{"formula": "dissociation of adsorbed cyclo[C(CH2CH3)(O)CHCHCHCHCH] into cyclo[C(CH2CH3)(O)CHCCHCHCH]* and H* on Ru(0001)", "xc": "harmonic transition-state theory on rev-vdW-DF2", "remark": "this method missed its lab check on barriers", "log10 of the forward rate constant in s⁻¹ (200 °C)": 5.9, "log10 of the forward rate constant in s⁻¹ (300 °C)": 7.2, "log10 of the forward rate constant in s⁻¹ (400 °C)": 8.2, "log10 of the backward rate constant in s⁻¹ (300 °C, per site at unit coverages)": 8.5}
{"formula": "the reaction HCHO* → CH2* + O* on Ni/Si-terminated NiSi(111)", "xc": "harmonic transition-state theory on optB88-vdW//rev-vdW-DF2", "remark": "the same calculation in rev-vdW-DF2 missed its lab check on barriers", "log10 of the forward rate constant in s⁻¹ (200 °C)": 5.8, "log10 of the forward rate constant in s⁻¹ (300 °C)": 7.1, "log10 of the forward rate constant in s⁻¹ (400 °C)": 8.0, "log10 of the backward rate constant in s⁻¹ (300 °C, per site at unit coverages)": -2.6, "log10 of the reaction probability per collision from the gas (300 °C)": 0.0}
{"formula": "CH2CH(CH)O(ads) → CH2CHO(ads) + CH(ads) on Ir(111)", "xc": "harmonic transition-state theory on r2SCAN+rVV10//rev-vdW-DF2", "remark": "the same calculation in rev-vdW-DF2 missed its lab check on barriers", "log10 of the forward rate constant in s⁻¹ (200 °C)": 9.6, "log10 of the forward rate constant in s⁻¹ (300 °C)": 10.2, "log10 of the forward rate constant in s⁻¹ (400 °C)": 10.6, "log10 of the backward rate constant in s⁻¹ (300 °C, per site at unit coverages)": -2.0}
{"formula": "Mo(CH3C(CH2)(CH3)N)((CH3)3CN)* → Mo((CH3)3CN)* + CH3C(CH2)(CH3)N* on the Mo(111) surface", "xc": "harmonic transition-state theory on r2SCAN+rVV10//rev-vdW-DF2", "remark": "the same calculation in rev-vdW-DF2 missed its lab check on barriers", "log10 of the forward rate constant in s⁻¹ (200 °C)": -0.2, "log10 of the forward rate constant in s⁻¹ (300 °C)": 2.1, "log10 of the forward rate constant in s⁻¹ (400 °C)": 3.7, "log10 of the backward rate constant in s⁻¹ (300 °C, per site at unit coverages)": 6.7}
{"formula": "the reaction SiCl2SiCl3* → SiCl3* + SiCl2* on Si-terminated C54-TiSi2(111) precovered with 8.8 Si per nm²", "case": "1.36 nm² cell", "xc": "harmonic transition-state theory on r2SCAN+rVV10//rev-vdW-DF2", "remark": "the same calculation in rev-vdW-DF2 missed its lab check on clean surfaces' barriers; the barrier may be too high, as the path starts above the reactants' lowest state", "log10 of the forward rate constant in s⁻¹ (200 °C)": 0.7, "log10 of the forward rate constant in s⁻¹ (300 °C)": 2.9, "log10 of the forward rate constant in s⁻¹ (400 °C)": 4.3, "log10 of the backward rate constant in s⁻¹ (300 °C, per site at unit coverages)": -0.2}
{"formula": "reaction Rh(cod)* + O* → Rh* + cyclo[CH(O)CH2CH2CHCHCH2CH2CH]* on Rh(211)", "case": "cod: 1,5-cyclooctadiene", "xc": "harmonic transition-state theory on r2SCAN+rVV10//rev-vdW-DF2", "remark": "the same calculation in rev-vdW-DF2 missed its lab check on barriers; the saddle has no imaginary mode on a rigid slab; the saddle is only one stage's, and another may be higher; DFT didn't follow the whole path; the slab's lower magnetic state isn't used", "log10 of the forward rate constant in s⁻¹ (200 °C, per site at unit coverages)": -17.2, "log10 of the forward rate constant in s⁻¹ (300 °C, per site at unit coverages)": -12.3, "log10 of the forward rate constant in s⁻¹ (400 °C, per site at unit coverages)": -8.8, "log10 of the backward rate constant in s⁻¹ (300 °C, per site at unit coverages)": -3.3}